When the (112̄0) InGaAsBi surface in R3m (6.6 Å slab) is calculated with PBEsol, the valence band maximum below the vacuum level is 4.48 eV.